Simulation summary

formula & space group & system & theory & DOS within ~0.4 eV of E$_F$ [states/eV per atom] \\
\hline
CuSe2 & Pa-3 & neutral Cu vacancy, 24-atom cell & DFT (PBEsol) & 0.597 \\
Nb2GaC MAX phase & P63/mmc & neutral Ga interstitial, 32-atom cell & DFT (r2SCAN) & 0.388 \\